Crystal, System, Method, Remark, Greatest recoil energy of any of the slab's F atoms [eV]
fluorinated (-111) surface of monoclinic HfO2 with 18.3 fluorine atoms per square nanometer, "one impact of a neutral 35 eV Ar atom, incident along the normal, on a line that passes 1.14 Å from F 1.0 Å above the top and 1.30 Å from Hf 0.5 Å below the top, slab at 0 K", r²SCAN molecular dynamics, "one trajectory, not a mean", 7.33